DFT results

DFT-PBEsol gives Ba3Cu2O14Si4Sr (space group Cm, no. 8) a net magnetization of 0.08 μ_B/atom.
DFT-PBEsol predicts that a (100) slab of Mg2Pd3Zn4 (space group C2/m, no. 12) (8.3 Å slab) has an E_surf of 1.44 J/m².
DFT-PBEsol predicts that AgCrO8ScW (space group I-4m2, no. 119) has an energy of mixing ΔE_mix (reference states: ScAgCr2O8 and ScAgW2O8, both in space group I-4m2) of 38.51 meV atom⁻¹.
DFT-HSE06 predicts that the In_Hg defect in Cd3HgMg2Te6 (space group P3m1, no. 156) (1 out of 4) (remark: doubtful) has a theoretical widest DOS gap near the Fermi level EF of 1.072 eV, a total spin magnetic moment of the cell of 0.000 μB and a largest single-site spin moment (m_max) of 0.000 μB.
optB88-vdW predicts that the V_Ga⁰ defect (3-fold site) in Cu2Ga3Zr2 (space group P21/m, no. 11) (28-atom supercell, elemental reference states) (remark: doubtful: it includes the strain energy of another functional's geometry) has a defect formation enthalpy ΔHf of 1.59 eV.
TM predicts that Co3Ni (space group Pmmn, no. 59) has an electronic DOS in a window of about ±0.2 eV centered on the Fermi energy of 0.630 states/eV per atom, a spin polarisation in the vicinity of the Fermi level of -54.00 % and a largest single-site spin moment (m_max) of 1.727 μB.
DFT-r2SCAN predicts that the Cs_i⁰ defect in Br4CsCu2Li (space group I222, no. 23) (32-atom simulation cell) has a maximum host-atom displacement of 0.560 Å.
HISS gives the (110) surface of Sr2Rh (space group Fm-3m) (10.2 Å film) an electronic DOS in a window of about ±0.2 eV centered on the Fermi energy of 0.644 states/eV per atom.